Calculated properties

crystal & symmetry & functional & result \\
\hline
YMgPdZn & F4̄3m, No. 216 & DFT (r2SCAN) & C_abs/V of a small sphere in water (400–700 nm) 31 μm²/μm³; C_abs/V of a small sphere in water (700–1350 nm) 4.1 μm²/μm³ \\
Ac₄Ni₃FeO₁₂ & P1̄, No. 2 & r2SCAN+U & size of the spin moment per iron atom with spin-orbit interaction included 3.64 Bohr magnetons; spin contribution to the total magnetic moment with SOC 7.99 μB per formula unit \\
C₆H₇BrN₂O₂ & Fdd2, No. 43 & r2SCAN+rVV10 & mh* (∥ b) 4.5 m_0; m*h,a 6.4 m_0; c-axis hole effective mass 10 m_0 \\
Ti₄O₃F₉ & C2, No. 5 & r2SCAN+U & calculated density 3.13 g cm⁻³ \\